| Crystal | Case | Method | Remark | r_min(E = 1 eV) [Å] | r_min(E = 3 eV) [Å] | r_min(E = 10 eV) [Å] | r_min(E = 30 eV) [Å] | r_min(E = 100 eV) [Å] | r_min(E = 300 eV) [Å] |
|---|---|---|---|---|---|---|---|---|---|
| free pair of neutral hafnium and mercury atoms | lowest state found, impact parameter b = 0, vs. Ecm | scalar-relativistic PBE0 | not checked against measurements; lacks spin-orbit coupling, which matters here | 2.325 | 2.118 | 1.837 | 1.553 | 1.256 | 1.010 |